Computed values

Compound & Case & Functional & Remark & Energy of the final state with respect to the bare neutral dangling bond, a free H2 molecule and a hole at the InP valence band maximum [eV] \\
\hline
dangling-bond center P2O≡In• near the interface between Al2O3 and an In-terminated InP(001) substrate & 0.4 Å into the InP from interface 2, the lower cation-terminated (001) face of InP against Al2O3, total charge +1, reaction: In-H + H in a bond of the channel → bare In + H2 & HSE06 & one path at one site in one model; the atom ends bonded to another, not bare; the bonds that change differ from those named; not checked against measurements & -1.51 \\